Calculated properties

With HSE06 + SOC, we obtain for Sr3SnSe4 (space group Pmm2, orthorhombic) a Seebeck tensor component Saa at 600 K without doping of -107 μV/K, a Seebeck tensor component Saa at 900 K without doping of -76 μV/K, a b-axis Seebeck coefficient αb (undoped, T = 600 K) of -49 μV/K, a b-axis Seebeck coefficient αb (undoped, T = 900 K) of 41 μV/K, an intrinsic c-axis thermopower at 600 K of -61 μV/K and an intrinsic c-axis thermopower at 900 K of -40 μV/K.
Calculations on Ba6Zn6ZrS14 (space group I4/mcm, tetragonal) with r2SCAN+rVV10 yield a r.m.s. amplitude of thermal vibration of S along the c-axis at T = 298 K of 0.101 Å and a square root of the mean-square displacement (MSD) of S along an axis normal to c at 298 K of 0.109 Å.
With DFT-r2SCAN, we obtain for anatase TiO2 (space group I41/amd) a one-dimensional r.m.s. amplitude of vibration of titanium atoms at 0 K of 0.041 Å and a one-dimensional r.m.s. amplitude of vibration of oxygen atoms at 0 K of 0.057 Å.
Calculations on Ba2La(CO3)3F (space group P21/m) with DFT-r2SCAN yield a C a-axis RMS displacement at 298 K of 0.087 Å, an RMS atomic displacement (C, b axis, 298 K) of 0.085 Å, a r.m.s. amplitude of thermal vibration of C along the c-axis at T = 298 K of 0.091 Å, an O a-axis RMS displacement at 298 K of 0.108 Å, an RMS atomic displacement (O, b axis, 298 K) of 0.101 Å and a r.m.s. amplitude of thermal vibration of O along the c-axis at T = 298 K of 0.117 Å.
With r2SCAN+U, we obtain for the vanadium 2p3/2 core state in Ruddlesden–Popper Sr3V2O7 (space group I4/mmm, tetragonal) a core-level-to-VBM binding energy difference of 515.74 eV.
With DFT-r2SCAN, we obtain for arsenopyrite-type RuSbTe a first moment of the normalized ruthenium partial phonon density of states of 198 cm^-1, a first moment of the normalized antimony partial phonon density of states of 144 cm^-1 and a first moment of the normalized tellurium partial phonon density of states of 155 cm^-1.
With r2SCAN+U and HSE06, we obtain for MnHf(SO4)3 (space group R3c) a piezoelectric stress coefficient e33 maximized over crystal orientation of 0.12 C m⁻², an effective d33 along the optimum direction of 2.0 pC/N, a max. piezo charge constant d (shear mode) of 4.0 pC/N, an unsigned hydrostatic piezo coefficient dh of 1.0 pC/N, a highest longitudinal piezoelectric coefficient g of 32.6 mV m/N and a largest squared electromechanical coupling coefficient for thickness vibration of 0.3 %.
With r2SCAN + SOC, we obtain for SrRh2(P2O7)2 (space group P-1, triclinic) a relaxation-time-normalized electrical conductivity of the undoped crystal along its most conductive axis at 900 K of 0.00028 ×10¹⁸ per Ω m s, an undoped σ/τ along the second-best conducting axis at 900 K of 0.00011 ×10¹⁸ per Ω m s and an undoped electrical conductivity normalised by relaxation time τ (third principal axis, 900 K) of 3.7e-05 ×10¹⁸ per Ω m s.
Calculations on holes in Sb2AsSe2 (space group C2/m) with HSE06 + SOC yield a max. power factor/τ (Seebeck magnitude ≥ 100 μV/K, T = 300 K) of 2.6 ×10¹⁰ W/(m K² s) and a max. power factor/τ (Seebeck magnitude ≥ 100 μV/K, T = 600 K) of 13 ×10¹⁰ W/(m K² s).
Calculations on BaMg5Sb4 (space group P-3m1, trigonal) (at 300 K) with r2SCAN+rVV10 yield a median mean free path of heat-carrying phonons of 7.2 nm, a median group velocity of heat-carrying phonons of 1.8 km/s and a median lifetime of heat-carrying phonons of 4.4 ps.
With DFT-r2SCAN, we obtain for Na4GeO4 (space group P-1, triclinic) (remark: without LO-TO splitting) an ω_max(Γ) of 755 cm^-1.
Calculations on n-type carriers in Ca2Ta2O7 (space group C2/m, monoclinic) with HSE06 + SOC yield a 300 K Seebeck coefficient when doped to 1e+18 carriers per cubic centimeter of -754 μV/K, a 300 K Seebeck coefficient when doped to 1e+19 carriers per cubic centimeter of -556 μV/K, a 300 K Seebeck coefficient when doped to 1e+20 carriers per cubic centimeter of -358 μV/K and a 300 K Seebeck coefficient when doped to 1e+21 carriers per cubic centimeter of -159 μV/K.